Computed values

reactant complex of the gas-phase ligand exchange Rh(Me-amd)(CO)2 + BH3 → RhH(CO)2 + BH2N(C(CH3)(NCH3))(CH3), singlet; Me-amd: N,N'-dimethylacetamidinate
functional: ωB97X-D3(BJ)
S_rel (298 K, 1 bar, separated reactants as zero): -163.5 J/(mol K)
Hirshfeld charge of the first reactant fragment: 0.43 e

ferroelectric orthorhombic HfO2, carbon replacing oxygen, charge +1, spin 1/2, on the O site with 4 Hf at a mean 2.18 Å, about C1 symmetry, nucleus: Hf with 6 O at 2.05 to 2.25 Å and 1 C at 2.36 Å, 2.36 Å from the atom with the most spin
functional: DD-PBE0 on HSE06 geometries
remark: the electron may be partly the host's own; the isotropic part lacks core polarization
isotropic component of the ¹⁷⁷Hf hyperfine tensor: 77.8 MHz
dipolar ¹⁷⁷Hf hyperfine coupling constant T (A∥ = a_iso + 2T): 8.10 MHz

gas-phase reaction ScCp2(NHMe) → ScCp2 + NHMe
functional: a collision-limit estimate on CCSD(T)//PBE0-D3(BJ)
remark: not checked against measurements
maximum possible log10 k∞ at 200 °C, k∞ in s⁻¹: -21.2
maximum possible log10 k∞ at 300 °C, k∞ in s⁻¹: -14.0
maximum possible log10 k∞ at 400 °C, k∞ in s⁻¹: -9.0

gaseous TaH3Cp2, 10 Pa in 100 Pa of N2
functional: unimolecular rate theory on r2SCAN-D4//PBE0-D3(BJ)
remark: the same calculation in ωB97M-V missed its lab check on main-group rates; the fastest channel needs a change of spin, so may be far slower
lg(k_upper / s⁻¹) at 100 °C, one-step unimolecular decomposition, sum over channels: 0.1
lg(k_upper / s⁻¹) at 200 °C, one-step unimolecular decomposition, sum over channels: 3.8
lg(k_upper / s⁻¹) at 300 °C, one-step unimolecular decomposition, sum over channels: 5.7
lg(k_upper / s⁻¹) at 400 °C, one-step unimolecular decomposition, sum over channels: 6.4
temperature for an upper-limit total one-step unimolecular decomposition rate of 0.01 s⁻¹: 60 °C

am-InGaZnO4, Zn atom (bonded to 5 O at 1.93 to 2.25 Å), defect-free quenched configuration #1
functional: HSE06 on r2SCAN geometries
remark: such values missed their lab check; a learned potential made the glass
⁶⁷Zn quadrupole coupling constant (C_Q): -20.8 MHz

wurtzite GaN containing 8.33 at.% scandium relative to total cations, (0001) growth plane, +2% biaxial strain, disorder represented by a single quasi-random Ga44Sc4N48 supercell
functional: DFT-PBEsol
remark: the same calculation in HSE06 missed its lab check
calculated energy gap (counting any defect levels): 1.8 eV

otherwise H-covered Si(001)-2×1, reaction SiHCl3(g) → SiCl3* + H* (dissociative adsorption) at neighbouring atoms of two dimers in one row (bare Si and bare Si), 2.36 nm² cell
functional: HSE06-D3(BJ)//r2SCAN+rVV10
remark: not checked against measurements
adsorption energy prior to reaction, negative for binding: -0.54 eV
reaction energy relative to the separated reactants: -2.87 eV

Ag in Fm-3m, #225, [110] tensile deformation with full transverse and shear relaxation
functional: DFT-r2SCAN
lateral strain ε_lat normal to the plane containing the load axis and [001] at 8.8% longitudinal tensile strain: 1.1 %
lateral strain ε_lat normal to the plane containing the load axis and [001] at 10% longitudinal tensile strain: 1.4 %

monoclinic As2Se3, antimony replacing selenium, Wyckoff site 4e with 2 As neighbors at an average distance of 2.45 Å, chemical potentials set to those of the pure elements
functional: r2SCAN+rVV10 with HSE06 band edges
remark: not checked against measurements
defect formation energy with EF halfway between the VBM and CBM: 1.12 eV
defect charge state q (EF at midgap): 0.00 e

trimethyl(pyrrolidino)silane adsorbed on β-Si3N4(0001) with 6.0 NH2 and 6.0 NH per nm², 0.67 intact molecules per nm²
functional: HSE06-D3//r2SCAN+rVV10
remark: not checked against measurements
energy of adsorption, negative when adsorption is favorable: -0.73 eV

the aqueous cleavage of the Si-Ge bond of Si(GeH3)2(OH)-GeH3 (a cluster model of SiGe) by OH⁻, 3 further explicit waters, etchant at 1 mol/L, associative path
functional: LC-ωPBE-D3(BJ)/SMD//B3LYP-D4
remark: this method missed its lab check; the change with temperature is unreliable; ωB97M-V's barriers for Ge and SiGe are far above those from measured etch rates
log10 k (Eyring, per bond, k in s⁻¹, 80 °C, 1 M etchant): 3.0

Si-terminated IrSi(011) slab (axes b < a < c) carrying adsorbed SiH2
functional: RPBE//rev-vdW-DF2
remark: the same calculation in rev-vdW-DF2 missed its lab check; some starts fell apart, so it may be short-lived
ΔE_form (ref. SiH4(g) and H2(g)): -0.88 eV

single Ru atom on freestanding 1H-WS2 monolayer with one S vacancy in the top S layer
functional: r2SCAN+rVV10
remark: not checked against measurements
energy barrier for penetration through the sheet from above, measured from the landing site: 5.05 eV
out-of-plane diffusion barrier across the sheet from the bottom side, from the landing site: 2.77 eV

decomposition of adsorbed Al(CH3)I to adsorbed AlI and adsorbed CH3 on the Cu(111) surface
functional: rev-vdW-DF2
remark: this method puts whole depositions too far uphill; a bond is so stretched that an adsorbate may be little more than its pieces
ΔE_rxn (species adsorbed separately): 0.90 eV

the reaction HCOO* → CO2* + H* on Ni(111)
functional: rev-vdW-DF2
remark: this method missed its lab check
forward activation barrier from the adsorbed reactant: 0.99 eV

iron–tantalum neutral-atom pair in isolation, zero of energy at infinitely separated atoms, lowest electronic state obtained
functional: scalar-relativistic LDA
remark: not checked against measurements; lacks spin-orbit coupling, which matters here
E_int at R = 1.6 Å: -3.636 eV
E_int at R = 1.8 Å: -5.768 eV